In-Ga-Zn oxide (amorphous, 5:1:3 metal atomic ratio), Zn atom (bonded to 4 O at 1.86 to 2.23 Å), melt-quench model no. 4, without defects
functional: r²SCAN with semicore states
remark: such values missed their lab check; a learned potential made the glass
C_Q(⁶⁷Zn): 38.9 MHz